First-principles data

formula, space group, method, result
C₁₂H₅Cl₂N₅O₇, P1̄, r2SCAN+rVV10, "occupation n_2p per C atom 2.6; carbon 2p band centre (filled states only, valence band top at zero) -5.00 eV; occupation n_1s per H atom 0.6; hydrogen 1s band centre (filled states only, valence band top at zero) -5.73 eV; occupation n_2p per O atom 4.3; oxygen 2p band centre (filled states only, valence band top at zero) -3.39 eV"
BiLiNa₂Cl₆, R3, r2SCAN+rVV10, "occupation n_6s per Bi atom 2.0; bismuth 6s band centre (filled states only, valence band top at zero) -8.65 eV; occupation n_6p per Bi atom 1.8; occupation n_3p per Cl atom 5.6; chlorine 3p band centre (filled states only, valence band top at zero) -1.52 eV"
Ni₈SbP₂, C2/m, DFT (r2SCAN), occupation n_3p per P atom 3.8; centre of gravity of the occupied P 3p states with respect to the Fermi energy -5.98 eV
C15 Laves phase Rh₂Ba, -, DFT (r2SCAN), occupation n_5p per Ba atom 5.9; centre of gravity of the occupied Ba 5p states with respect to the Fermi energy -12.80 eV; occupation n_4d per Rh atom 8.5; centre of gravity of the occupied Rh 4d states with respect to the Fermi energy -1.76 eV
Ga₂Ir₇Sr₃, R3̄m, DFT (r2SCAN), occupation n_5d per Ir atom 8.2; centre of gravity of the occupied Ir 5d states with respect to the Fermi energy -2.57 eV; occupation n_4s per Ga atom 1.2; centre of gravity of the occupied Ga 4s states with respect to the Fermi energy -7.25 eV; occupation n_4p per Ga atom 2.2; centre of gravity of the occupied Ga 4p states with respect to the Fermi energy -3.92 eV
ZrFe6Al6, Immm, DFT (r2SCAN), occupation n_4d per Zr atom 3.2; centre of gravity of the occupied Zr 4d states with respect to the Fermi energy -2.34 eV; occupation n_3d per Fe atom 6.8; centre of gravity of the occupied Fe 3d states with respect to the Fermi energy -2.46 eV; occupation n_3p per Al atom 2.4; centre of gravity of the occupied Al 3p states with respect to the Fermi energy -3.57 eV
AlCuNi₆, P4/mmm, DFT (r2SCAN), occupation n_3d per Ni atom 8.9; centre of gravity of the occupied Ni 3d states with respect to the Fermi energy -2.02 eV; occupation n_3d per Cu atom 9.7; centre of gravity of the occupied Cu 3d states with respect to the Fermi energy -3.07 eV; occupation n_3p per Al atom 2.5; centre of gravity of the occupied Al 3p states with respect to the Fermi energy -4.34 eV
In₄Ni₄Y₃, Immm, DFT (r2SCAN), occupation n_4d per Y atom 2.1; centre of gravity of the occupied Y 4d states with respect to the Fermi energy -2.17 eV; occupation n_3d per Ni atom 8.9; centre of gravity of the occupied Ni 3d states with respect to the Fermi energy -1.65 eV; occupation n_5s per In atom 1.1; centre of gravity of the occupied In 5s states with respect to the Fermi energy -6.03 eV
Zn₅Pd₅La₂, Pmmm, DFT (r2SCAN), occupation n_3d per Zn atom 10; centre of gravity of the occupied Zn 3d states with respect to the Fermi energy -7.46 eV
Zn₃Mg₄Sb₂O₁₂, C2/c, DFT (r2SCAN), "occupation n_2p per O atom 5.3; oxygen 2p band centre (filled states only, valence band top at zero) -2.49 eV"
AlAg₃Se₃, P2₁/c, r2SCAN+rVV10, "occupation n_4d per Ag atom 9.8; silver 4d band centre (filled states only, valence band top at zero) -3.83 eV; occupation n_3p per Al atom 1.7; occupation n_4p per Se atom 4.7; selenium 4p band centre (filled states only, valence band top at zero) -2.95 eV"
Sc₈C₃O₄N, R3̄m, DFT (r2SCAN), occupation n_3d per Sc atom 1.6; centre of gravity of the occupied Sc 3d states with respect to the Fermi energy -3.68 eV; occupation n_2p per C atom 3.5; centre of gravity of the occupied C 2p states with respect to the Fermi energy -2.42 eV; occupation n_2p per O atom 5.0; centre of gravity of the occupied O 2p states with respect to the Fermi energy -5.94 eV
CsU₂P₃O₁₂, P2₁/c, r2SCAN+U, "occupation n_5p per Cs atom 6.0; cesium 5p band centre (filled states only, valence band top at zero) -7.78 eV; occupation n_6d per U atom 1.4; uranium 6d band centre (filled states only, valence band top at zero) -5.60 eV; occupation n_5f per U atom 2.7; uranium 5f band centre (filled states only, valence band top at zero) -1.09 eV"
Cs2Np2ZrSe6, C2/m, r2SCAN+rVV10, "occupation n_4p per Se atom 4.7; selenium 4p band centre (filled states only, valence band top at zero) -3.04 eV"
MgTiPdIn, P4mm, DFT (r2SCAN), occupation n_3d per Ti atom 2.9; centre of gravity of the occupied Ti 3d states with respect to the Fermi energy -1.68 eV; occupation n_4d per Pd atom 9.4; centre of gravity of the occupied Pd 4d states with respect to the Fermi energy -3.68 eV; occupation n_5s per In atom 1.2; centre of gravity of the occupied In 5s states with respect to the Fermi energy -6.04 eV
AlInAu₂, R3̄m, DFT (r2SCAN), occupation n_3p per Al atom 2.1; centre of gravity of the occupied Al 3p states with respect to the Fermi energy -4.31 eV
tin arsenide (SnAs), I4mm, r2SCAN+rVV10, occupation n_5s per Sn atom 1.5; centre of gravity of the occupied Sn 5s states with respect to the Fermi energy -6.98 eV; occupation n_5p per Sn atom 2.1; occupation n_4s per As atom 1.7; centre of gravity of the occupied As 4s states with respect to the Fermi energy -10.98 eV; occupation n_4p per As atom 3.6
C₁₄H₈Cl₂O₂, P2/c, r2SCAN+rVV10, "occupation n_2p per C atom 2.7; carbon 2p band centre (filled states only, valence band top at zero) -4.98 eV; occupation n_1s per H atom 0.7; hydrogen 1s band centre (filled states only, valence band top at zero) -5.85 eV; occupation n_2p per O atom 4.6; oxygen 2p band centre (filled states only, valence band top at zero) -3.68 eV"
Cd3ZnSe4, P-43m, r2SCAN+rVV10, "occupation n_4d per Cd atom 10; cadmium 4d band centre (filled states only, valence band top at zero) -7.87 eV; occupation n_3d per Zn atom 10; zinc 3d band centre (filled states only, valence band top at zero) -6.26 eV; occupation n_4p per Se atom 5.2; selenium 4p band centre (filled states only, valence band top at zero) -2.11 eV"
InCuAg₂Se₄, I4̄2m, DFT (r2SCAN), occupation n_5p per In atom 1.6; occupation n_4p per Se atom 4.6; centre of gravity of the occupied Se 4p states with respect to the Fermi energy -2.98 eV
alpha′-gallium(III) sulfide, Cc, DFT (r2SCAN), "occupation n_4s per Ga atom 1.0; gallium 4s band centre (filled states only, valence band top at zero) -7.59 eV; occupation n_4p per Ga atom 1.7; occupation n_3p per S atom 4.6; sulfur 3p band centre (filled states only, valence band top at zero) -2.61 eV"
Pa₂RhTl₃Se₆, C2/m, r2SCAN+rVV10, occupation n_5f per Pa atom 1.7; centre of gravity of the occupied Pa 5f states with respect to the Fermi energy -1.63 eV; occupation n_4p per Se atom 4.3; centre of gravity of the occupied Se 4p states with respect to the Fermi energy -3.44 eV
C6H4BrNO2Pb, C2/c, r2SCAN+rVV10, "occupation n_2p per N atom 3.5; nitrogen 2p band centre (filled states only, valence band top at zero) -4.51 eV; occupation n_1s per H atom 0.7; hydrogen 1s band centre (filled states only, valence band top at zero) -5.87 eV; occupation n_6s per Pb atom 1.9; lead 6s band centre (filled states only, valence band top at zero) -5.77 eV"
Cu₂Sr₃Si₄, C2/m, DFT (r2SCAN), occupation n_3d per Cu atom 9.8; centre of gravity of the occupied Cu 3d states with respect to the Fermi energy -3.25 eV; occupation n_3p per Si atom 3.5; centre of gravity of the occupied Si 3p states with respect to the Fermi energy -2.45 eV
O1-cobalt dioxide, P3̄m1, r2SCAN+U+rVV10, "occupation n_3d per Co atom 6.9; cobalt 3d band centre (filled states only, valence band top at zero) -3.62 eV; occupation n_2p per O atom 4.8; oxygen 2p band centre (filled states only, valence band top at zero) -3.10 eV"
Li₅VP₂O₈F₂, P2₁/c, r2SCAN+U, "occupation n_2p per F atom 5.7; fluorine 2p band centre (filled states only, valence band top at zero) -4.50 eV"
Ga₄MnHgS₈, P4̄, DFT (r2SCAN), "occupation n_5d per Hg atom 9.9; mercury 5d band centre (filled states only, valence band top at zero) -6.20 eV; occupation n_3d per Mn atom 5.3; manganese 3d band centre (filled states only, valence band top at zero) -2.26 eV; occupation n_4s per Ga atom 1.0; gallium 4s band centre (filled states only, valence band top at zero) -7.59 eV"
Sn₂Sr₆Ge, P6̄2m, DFT (r2SCAN), occupation n_4p per Ge atom 4.4; centre of gravity of the occupied Ge 4p states with respect to the Fermi energy -1.66 eV
InScPb₂Br₈, P2/m, r2SCAN+rVV10, "occupation n_6s per Pb atom 2.0; lead 6s band centre (filled states only, valence band top at zero) -7.76 eV; occupation n_6p per Pb atom 1.3; occupation n_3d per Sc atom 1.5; occupation n_5s per In atom 1.9; indium 5s band centre (filled states only, valence band top at zero) -2.44 eV"
GaNiNd₃S₇, P6₃, DFT (r2SCAN), "occupation n_5d per Nd atom 1.8; occupation n_3d per Ni atom 8.5; nickel 3d band centre (filled states only, valence band top at zero) -2.19 eV; occupation n_4s per Ga atom 0.9; gallium 4s band centre (filled states only, valence band top at zero) -7.78 eV; occupation n_4p per Ga atom 1.7"
La2PdAl3, R-3m, DFT (r2SCAN), occupation n_5d per La atom 2.4; centre of gravity of the occupied La 5d states with respect to the Fermi energy -2.15 eV; occupation n_4f per La atom 0.2; centre of gravity of the occupied La 4f states with respect to the Fermi energy -1.45 eV; occupation n_4d per Pd atom 9.2; centre of gravity of the occupied Pd 4d states with respect to the Fermi energy -3.27 eV
Zn₂Ir₅SiB₂, P4/mbm, DFT (r2SCAN), occupation n_5d per Ir atom 8.1; centre of gravity of the occupied Ir 5d states with respect to the Fermi energy -3.84 eV; occupation n_3d per Zn atom 10; centre of gravity of the occupied Zn 3d states with respect to the Fermi energy -7.67 eV; occupation n_3p per Si atom 2.8; centre of gravity of the occupied Si 3p states with respect to the Fermi energy -5.69 eV